RbTl₂RuF₆ (Pmmn, #59) by r2SCAN -> formation energy -2.16 eV per atom
La2Pd5Cu5 (Pmmm) by r2SCAN -> real permittivity ε′ at 633 nm -3.3, ε2 at 633 nm 24
Ca₂PdCu₄As₃ (P4̄m2, #115) by r2SCAN -> ε2^inter(3 eV) 11, ε2^inter(5 eV) 7.1
monoclinic K₃Na(SeO₄)₂ by r2SCAN -> 44 component of the elastic stiffness tensor in Voigt notation 17.8 GPa, 55 component of the elastic stiffness tensor in Voigt notation 16.3 GPa, 66 component of the elastic stiffness tensor in Voigt notation 22.8 GPa, 15 component of the elastic stiffness tensor in Voigt notation 2.6 GPa, 25 component of the elastic stiffness tensor in Voigt notation 0.6 GPa, 35 component of the elastic stiffness tensor in Voigt notation 1.1 GPa
LaZnAsN (R3m) by r2SCAN -> bulk resistivity times mean free path along the axis where the product is largest 21.5 ×10⁻¹⁶ Ω m²
LiAg₃Ir₂O₆ (C2/m, #12) by r2SCAN -> Ag 4d electron count per atom (filled states) 9.7, silver 4d band centre (filled states only, Fermi level at zero) -4.04 eV, Ir 5d electron count per atom (filled states) 6.7, iridium 5d band centre (filled states only, Fermi level at zero) -3.49 eV, O 2p electron count per atom (filled states) 4.9, oxygen 2p band centre (filled states only, Fermi level at zero) -4.96 eV
Mg₅Rh₆Zn (Immm, #71) by r2SCAN -> 44 component of the elastic stiffness tensor in Voigt notation 84.0 GPa, 55 component of the elastic stiffness tensor in Voigt notation 50.3 GPa, 66 component of the elastic stiffness tensor in Voigt notation 83.2 GPa
Zr6AuBi (Pm-3) by r2SCAN -> theoretical band gap 0.00 eV
RbAgAl₂Br₈ (P3̄, #147) by r2SCAN+rVV10 -> electron density-of-states effective mass 0.36 m₀, conduction band effective density of states Nc at 300 K 5.4e+18 per cm³, E_CB2 − E_CB1 1.43 eV, hole effective mass mp* 4.2 m₀, DOS effective mass m*_DOS (holes) 9.0 m₀, effective density of states at the valence band edge at 300 K 6.7e+20 per cm³
K₂NaTlBr₄ (P2/m, #10) by r2SCAN+rVV10 shifted to the HSE06 gap -> direct absorption onset at α = 1 μm⁻¹ 4.60 eV, theoretical absorption threshold measured from the band-gap energy 0.20 eV, direct absorption onset at α = 10 μm⁻¹ 5.09 eV, absorption coefficient at 589 nm from direct transitions 0.00 per μm, ideal solar conversion efficiency of a 0.5 micron thick PV cell without phonon-assisted absorption 0.0 %
Fe₅Ni₇ (C2/m, #12) by r2SCAN -> 46 component of the elastic stiffness tensor in Voigt notation 2.0 GPa
CaAl₂Se₄ (I422, #97) by r2SCAN+rVV10 -> energy separation between the two highest valence bands 0.10 eV
YSc₃Au₄ (R3̄m, #166) by r2SCAN -> formation energy -0.86 eV per atom
V₃Co₇ (C2/m, #12) by r2SCAN -> formation energy -0.01 eV per atom
Ca5Ir19P12 (P-62m) by r2SCAN -> ratio of absorption cross-section to particle volume for a small sphere suspended in water at wavelengths of 400 to 700 nm 11 μm²/μm³, ratio of absorption cross-section to particle volume for a small sphere suspended in water at wavelengths of 700 to 1350 nm 4.9 μm²/μm³
K₂Mo₃O₁₀ (C2/c, #15) by r2SCAN shifted to the HSE06 gap -> long-wavelength refractive index 1.93, high-frequency dielectric constant ε∞ 3.74, real refractive index (589 nm) 1.98, long-wavelength birefringence 0.059, birefringence value (Δn) at λ = 589 nm 0.061, Abbe number Vd 26